compound	space group	case	theory	remark	electron work function [eV]
Ge2 Si1 Te2 Zn1	R3m, no. 160	2D sheet, 2-layer stack	PBE+D3(BJ)	doubtful	5.63
Mo1 Ti1(010) slab	Cmmm, no. 65	9.2 Å thick film	LDA	-	4.86
ε-Ag<sub>3</sub>Sn(100) slab	Pmmn, no. 59	7.3 Å thick film	PBE	-	4.37
Ge1 Pt4 Si1(010) slab	C2/m, no. 12	6.0 Å thick film	r²SCAN	-	5.02
Ir2 Mg1 Si1(110) slab	Fm-3m, no. 225	6.3 Å thick film	optB88-vdW	-	4.69
Mo1 Si6 W2(001) slab	C222, no. 21	6.6 Å thick film	HSE06	-	4.36
Hf1 Te8 W1(100) slab	P422, no. 89	19.8 Å thick film	RPBE	-	4.74
TiFe	Pm-3m	(110) surface, 8.2 Å film	r²SCAN	-	4.60